DFT results

formula  system  method  remark  direct multiphonon capture cross-section at 300 K (electron capture at charge +1) [cm²]
baddeleyite-type hafnium dioxide  fluorine replacing oxygen (F$_\text{O}$), on the O site with 3 Hf neighbours at a mean 2.08 Å, net spin 0 μB at charge +1 and 1 μB at charge 0  DD-r2SCAN + one-dimensional multiphonon theory with HSE06 coupling  from an extrapolated curve; near or past the s-wave limit, so it only shows fast capture; such values missed their lab check badly, and real capture can be far faster  5.7e-13